DFT results

crystal, space group, system, functional, quadrupole coupling eQVzz/h of ¹¹⁵In [MHz], net spin on the atom (in its Voronoi cell) [electrons]
bixbyite In2O3, "Ia-3, no. 206", "Zn_In-Zr_In, charge +1, spin 1/2, on the In site with 6 O at a mean 2.19 Å and the In site with 6 O at a mean 2.19 Å, about C1 symmetry, nucleus: In with 6 O at 2.15 to 2.19 Å, 2.17 Å from the atom with the most spin", PBEsol on HSE06 geometries, -96.5, -0.007